Formula  Space group  Functional  Sulfidation energy with H2S [eV per H₂S]
Ba2Hg(BO3)2  #41  r²SCAN0  -4.01